DFT results

We ran DFT-LDA on P substituting for S in Y5Se5S2 (C2/m) (1 in 6) (remark: doubtful: it includes the strain energy of another functional's geometry) and found that its substitution energy is 1.91 eV.
We ran r2SCAN+rVV10 on W₃As₅Br (#8) (far pair) (remark: doubtful: it includes the strain energy of another functional's geometry) and found that its pair interaction energy (negative = attractive) is -0.370 eV.
We ran GGA-PBEsol on the V(Mg)[0] defect (next to 8 Ca and 6 Mg) in Ca₃Mg₂Al (#10) (48-atom cell, from the pure elements) and found that its ΔEf is 0.84 eV.
We ran r²SCAN on the (010) surface of Ti3VC2N2 (C2/m) (4.5 Å film) and found that its mean NN distance is 2.016 Å, its slab thickness between the outermost nuclei is 3.147 Å and its closest atom–atom distance is 1.968 Å.
We ran PET-OMat-S+D3(BJ) (machine-learned potential) on NaAgGa₂Te₄ (#121) and found that its Voigt–Reuss–Hill shear modulus is 6.69 GPa, its modulus of elasticity (Hill average) is 18.88 GPa, its elastic tensor component C11 is 40.64 GPa, its elastic tensor component C12 is 33.45 GPa, its elastic tensor component C13 is 29.95 GPa and its elastic tensor component C33 is 56.84 GPa.
We ran HLE17 on the (110) surface of BaIrP (Cmce) (9.1 Å film) (remark: doubtful) and found that its work function is 3.36 eV.
We ran GGA-PBEsol on Ca₃Zn₉In₂Ga (#42) and found that its density of states within about 0.4 eV of the Fermi energy is 0.413 states/eV per atom.
We ran HSE on Nb₄GeC₂Sb(112̄0) (#187) (6.5 Å film) (remark: doubtful) and found that its density of states within about 0.2 eV of the Fermi energy is 0.401 states/eV per atom.
When RhPt(110) (#141) (6.8 Å film) is calculated with HSE (remark: doubtful: it includes the strain energy of another functional's geometry), the surface energy is 2.17 J/m^2.
We ran BEEF-vdW on Y₅PtZn₄(110) (#123) (10.0 Å film) and found that its density of states within about 0.2 eV of the Fermi energy is 0.971 states/eV per atom.
We ran HSE06+D3(BJ) on the V(Se)[0] defect (site 3 of 5) in Hf₄SnSe₁₀ (#12) (30-atom cell) and found that its calculated largest spacing between adjacent energy levels near the Fermi level is 0.450 eV and its calculated energy separation between the highest filled and lowest empty states is 0.182 eV.
We ran HSE on a neutral Nb-on-As antisite in TiNb2As (P1) (32-atom cell, from the pure elements) (remark: doubtful: it includes the strain energy of another functional's geometry) and found that its ΔEf is 4.10 eV.
When Ca substituting for Pd (site 3 of 3) in vysotskite (PdS) (P42/m) (1 in 16) is calculated with r²SCAN, the a-axis lattice constant is 6.529 Å, the unit cell dimension c is 6.707 Å, the average distance from the dopant site to its 4 nearest neighbors is 2.675 Å and the per-atom volume change ΔV/V0 is 2.783 %.
When the (110) surface of CoNi2Cu (P4/mmm) (5.2 Å film) is calculated with HSE (remark: doubtful: the cells may be in different spin or electronic states, so their differences needn't come from the stated change), the density of states within about 0.2 eV of the Fermi energy is 0.202 states/eV per atom, the DOS spin polarization near EF is 32.07 % and the maximum local spin moment is 2.248 μ_B.
We ran HSE on the (010) surface of Sc3NiCu2 (Cmmm) (6.7 Å film) and found that its density of states within about 0.2 eV of the Fermi energy is 0.551 states/eV per atom.
When ScHI₂ (#160) is calculated with r2SCAN+D3(BJ), the elastic tensor component C33 is 33.51 GPa, the elastic tensor component C44 is 7.07 GPa and the isotropic Poisson ratio (VRH) is 0.263.